PtGa (P213), holes / HSE06+SOC / thermoelectric power at 300 K and a carrier density of 1e+18 cm⁻³: 19 μV/K / thermoelectric power at 300 K and a carrier density of 1e+19 cm⁻³: 19 μV/K / thermoelectric power at 300 K and a carrier density of 1e+20 cm⁻³: 18 μV/K / thermoelectric power at 300 K and a carrier density of 1e+21 cm⁻³: 15 μV/K
monoclinic Se<sub>2</sub>SrTe (Pm), mobile holes (h⁺) / HSE06+SOC / thermoelectric power at 300 K and a carrier density of 1e+18 cm⁻³: 428 μV/K / thermoelectric power at 300 K and a carrier density of 1e+19 cm⁻³: 236 μV/K / thermoelectric power at 300 K and a carrier density of 1e+20 cm⁻³: 97 μV/K / thermoelectric power at 300 K and a carrier density of 1e+21 cm⁻³: 33 μV/K
triclinic Au<sub>2</sub>K<sub>2</sub>S<sub>4</sub>Sn (P-1), mobile holes (h⁺) / r²SCAN+SOC / thermoelectric power at 300 K and a carrier density of 1e+18 cm⁻³: 533 μV/K / thermoelectric power at 300 K and a carrier density of 1e+19 cm⁻³: 336 μV/K / thermoelectric power at 300 K and a carrier density of 1e+20 cm⁻³: 154 μV/K / thermoelectric power at 300 K and a carrier density of 1e+21 cm⁻³: 29 μV/K
monoclinic O<sub>8</sub>Pt<sub>3</sub>Sr<sub>2</sub> (C2/m), mobile holes (h⁺) / HSE06+SOC / thermoelectric power at 300 K and a carrier density of 1e+18 cm⁻³: 676 μV/K / thermoelectric power at 300 K and a carrier density of 1e+19 cm⁻³: 477 μV/K / thermoelectric power at 300 K and a carrier density of 1e+20 cm⁻³: 280 μV/K / thermoelectric power at 300 K and a carrier density of 1e+21 cm⁻³: 98 μV/K
trigonal GeI<sub>2</sub>La<sub>2</sub> (P-3m1), mobile holes (h⁺) / r²SCAN+SOC (remark: The undoped crystal's own electrons and holes change the coefficient by 10 μV/K or more up to 10¹⁹ per cm³ at 600 K and up to 10²⁰ at 900 K, and the second set's often at heavier doping and lower temperature too. Those values, of which some even have their sign reversed, hang on the gap, and on giving electrons and holes the same relaxation time. r2SCAN usually makes a gap too narrow. HSE06 gives these bands a gap of 0.55 eV) / thermoelectric power at 300 K and a carrier density of 1e+18 cm⁻³: 670 μV/K / thermoelectric power at 300 K and a carrier density of 1e+19 cm⁻³: 475 μV/K / thermoelectric power at 300 K and a carrier density of 1e+20 cm⁻³: 296 μV/K / thermoelectric power at 300 K and a carrier density of 1e+21 cm⁻³: 135 μV/K
beta-tellurium monoiodide, free carriers (electrons) / r²SCAN+SOC (remark: The undoped crystal's own electrons and holes change the coefficient by 10 μV/K or more up to 10¹⁹ per cm³ at 900 K, and the second set's often at heavier doping and lower temperature too. Those values hang on the gap, and on giving electrons and holes the same relaxation time. r2SCAN usually makes a gap too narrow. HSE06 gives these bands a gap of 1.11 eV) / thermoelectric power at 300 K and a carrier density of 1e+18 cm⁻³: -509 μV/K / thermoelectric power at 300 K and a carrier density of 1e+19 cm⁻³: -310 μV/K / thermoelectric power at 300 K and a carrier density of 1e+20 cm⁻³: -120 μV/K / thermoelectric power at 300 K and a carrier density of 1e+21 cm⁻³: -18 μV/K
orthorhombic tantalum nickel sulfide (Ta<sub>2</sub>NiS<sub>5</sub>) (Cmcm), free carriers (electrons) / r²SCAN+SOC (remark: The undoped crystal's own electrons and holes change the coefficient by 10 μV/K or more up to 10²⁰ per cm³ at 300 K, up to 10²¹ at 600 K and up to 10²¹ at 900 K, and the second set's often at heavier doping and lower temperature too. Those values hang on the gap, and on giving electrons and holes the same relaxation time. r2SCAN usually makes a gap too narrow. HSE06 gives these bands a gap of 0.46 eV) / thermoelectric power at 300 K and a carrier density of 1e+18 cm⁻³: -5 μV/K / thermoelectric power at 300 K and a carrier density of 1e+19 cm⁻³: -13 μV/K / thermoelectric power at 300 K and a carrier density of 1e+20 cm⁻³: -79 μV/K / thermoelectric power at 300 K and a carrier density of 1e+21 cm⁻³: -44 μV/K
Zn2(PO4)(OH) (P-1), holes / HSE06+SOC / thermoelectric power at 300 K and a carrier density of 1e+18 cm⁻³: 724 μV/K / thermoelectric power at 300 K and a carrier density of 1e+19 cm⁻³: 526 μV/K / thermoelectric power at 300 K and a carrier density of 1e+20 cm⁻³: 329 μV/K / thermoelectric power at 300 K and a carrier density of 1e+21 cm⁻³: 143 μV/K